crystal; space group; case; theory; result
NaLi2AsO4; #31; substitutional Pt on the Li site (Pt_Li), 12.5% Pt doping; DFT (PBEsol); "total magnetization of the cell 1 μB; maximum site-projected spin moment 0.448 μB"
AlB2-type ZrB2; P6/mmm; (10-11) surface, 10.8 Å film; r2SCAN+SOC; D(E) averaged from about 0.2 eV below to about 0.2 eV above E_F 0.256 states/eV per atom
SrHgO2; #166; -; DFT (r2SCAN); "length of lattice vector a 3.840 Å; unit-cell parameter c 19.18 Å; mass per unit volume 6.514 g/cc; avg. NN distance r_NN 2.119 Å; minimum atomic pair distance r_min 1.983 Å"
TiMn2Al; #225; neutral Ti-on-Al antisite (Ti_Al), 32 atoms/cell; N12; "D(E) averaged from about 0.4 eV below to about 0.4 eV above E_F 0.924 states/eV per atom; spin polarization near the Fermi level -64.53 %; maximum site-projected spin moment 1.704 μB"
TiNb7; I4/mmm; -; DFT (PBEsol); cell volume per atom 17.4 Å³/atom
FeIr2Pt; #119; -; hybrid DFT (HSE06); "D(E) averaged from about 0.2 eV below to about 0.2 eV above E_F 0.394 states/eV per atom; spin polarization near the Fermi level -4.86 %; maximum site-projected spin moment 3.604 μB"
CdHg2Zn2Se5(010) slab; #44; 6.3 Å thick layer; hybrid DFT (HSE06); calculated band-gap energy 1.73 eV
Ta2Rh2GaAl; #38; -; optB88-vdW; calculated band-gap energy 0.00 eV